Compound  System  Theory  Remark  ¹⁷O quadrupole coupling C_Q (eQV_zz/h) [MHz]
a-InGaZnO₄ model prepared by cooling at 270 K/ps  O atom (bonded to 1 In, 1 Ga and 1 Zn; 3.63 Å from the defect) at an O vacancy holding one H (charge -1; as H on metal; the missing O was bonded to 2 In, 1 Ga and 1 Zn; nearest metals Zn at 1.8 Å, In at 1.8 Å, Ga at 1.9 Å, In at 2.7 Å and Ga at 3.3 Å)  LAK on r²SCAN geometries  such values missed their lab check; a learned potential made the glass; it may ionize in a larger cell; metals trap two of the electrons, and in HSE06 such forms are almost never as stable as charge +1; includes a lasting rearrangement of the glass  4.25